Calculated properties

Cs4CaPbSn2Br12 (space group I4/mmm) | SCAN (remark: doubtful: it includes the strain energy of another functional's geometry) | energy of mixing ΔE<sub>mix</sub> (reference states: Cs<sub>2</sub>PbSnBr<sub>6</sub> and Cs<sub>2</sub>CaSnBr<sub>6</sub>, both in space group P4/mmm): 1.844 meV atom⁻¹